DFT results

[a hydrogen-like model (on r²SCAN+rVV10's band mass)] ordered Ga0.2Al0.8As (Cmc21), sulfur incorporated on the arsenic sublattice (remark: a hydrogen-like estimate): S's donor level below the conduction-band bottom, by HSE06 = 0.05 eV, defect's deepest level by HSE06, from the nearer band edge = 0.05 eV